Computed values

With rev-vdW-DF2//r²SCAN+rVV10, we obtain for a full inhibitor layer of HCOOH (bound by HCOOH + OH* → CHO2* + H2O) on amorphous HfO2 with 6.7 OH per nm² (1.19 nm² cell, 6.7 molecules per nm²) (remark: r2SCAN+rVV10 missed its lab check on layers' densities and losses; one patch of a glass that a learned potential made) a mean reaction energy per molecule of -0.28 eV and a reaction energy of putting back the most weakly held molecule of 0.26 eV.

Calculations on the etch step (*O)3TiF + HF(g) → (*O)2TiF2···*OH (HF adding across the Ti-O back bond; Ti in place of the reacting Si atom) on OH-terminated SiO2(101) (α-cristobalite, single silanols, 4.9 OH nm⁻²) (1.63 nm² cell) with transition-state theory on RPBE//r²SCAN+rVV10 (remark: r2SCAN+rVV10 missed its lab check on barriers) yield a log10 of the rate of crossing the barrier in s⁻¹ (from the gas at 1 Torr, per free site, 25 °C) of -2.4, a log10 of the rate of crossing the barrier in s⁻¹ (from the gas at 1 Torr, per free site, 250 °C) of -0.3 and a log10 of the rate of crossing the barrier in s⁻¹ (from the gas at 1 Torr, per free site, 600 °C) of 0.9.

Calculations on the reaction Cu(dmap)2* → Cu(CH3N(CH3)CH2C(CH3)O)(dmap)* + H* on Al-terminated θ-CuAl2(001) (dmap: 1-dimethylamino-2-propoxide) with r²SCAN+rVV10//rev-vdW-DF2 (remark: this method puts whole depositions too far uphill; a bond is so stretched that an adsorbate may be little more than its pieces) yield a reaction energy (each species adsorbed separately) of 0.02 eV.

Calculations on an O atom (bonded to 2 In and 1 Ga at 1.84 to 2.14 Å) in amorphous InGaZnO4 of low density (4.75 g/cm³) (defect-free, quenched sample 2) with r2SCAN (remark: such values missed their lab check; a learned potential made the glass) yield a quadrupole coupling C_Q of ¹⁷O of 4.25 MHz and a field-gradient asymmetry η of 0.56.